Calculated properties

formula; symmetry; system; functional; result; expt.
orthorhombic Ti2MoCN2; Imm2, No. 44; -; DFT-PBEsol; density of states within about 0.2 eV of the Fermi level 0.411 states/eV per atom; -
rhombohedral NiPd; R-3m, No. 166; -; DFT-r2SCAN; "density of states within about 0.2 eV of the Fermi level 1.146 states/eV per atom; mean Fermi velocity 3.235 10⁵ m/s; spin polarisation near the Fermi level -69.82 %; largest spin moment on one atom 0.897 μB"; -
orthorhombic PtCu4; Immm, No. 71; ε_biax = +0.8% in the (001) plane; WC; density of states within about 0.2 eV of the Fermi level 0.350 states/eV per atom; -
C15 LaNi2; Fd-3m, No. 227; +1.5% biaxial (111) strain at constant perpendicular cell length; DFT (LDA); density of states within about 0.2 eV of the Fermi level 0.572 states/eV per atom; -
roaldite (Fe4N); -; -; revTPSS; "density of states within about 0.2 eV of the Fermi level 0.871 states/eV per atom; spin polarisation near the Fermi level -60.91 %; largest spin moment on one atom 2.937 μB"; ordered moment 3 μB (for Fe, corner site)
cubic Zn2Ge; Fm-3m, No. 225; -; DFT (LDA); "density of states within about 0.2 eV of the Fermi level 0.203 states/eV per atom; mean Fermi velocity 10.69 10⁵ m/s; shear modulus (Hill average) 13.25 GPa; Young's modulus (Hill average) 37.63 GPa; elastic constant C11 89.10 GPa; elastic constant C12 72.55 GPa"; -
HfTiSi2; P21/m; +1% uniaxial strain along [010]; DFT-PBE; "density of states within about 0.2 eV of the Fermi level 0.272 states/eV per atom; energy relative to the unstrained cell 0.846 meV/atom; uniaxial stress, positive in tension 1.851 GPa"; -
trigonal TaSiC2; P3m1, No. 156; -; rSCAN; "density of states within about 0.2 eV of the Fermi level 0.454 states/eV per atom; mean Fermi velocity 3.382 10⁵ m/s"; -